DFT results

When W8NbTa3 [Cm] is calculated with r2SCAN meta-GGA, the average nearest-neighbor distance around Ta (CN = 8) is 2.795 angstrom and the average nearest-neighbor distance around Nb (CN = 8) is 2.794 angstrom. When Nb3TaSeS11 [Pm] is calculated with r2SCAN+D3(BJ), the average nearest-neighbor distance around Ta (CN = 8) is 2.550 angstrom and the average nearest-neighbor distance around Nb (CN = 8) is 2.544 angstrom.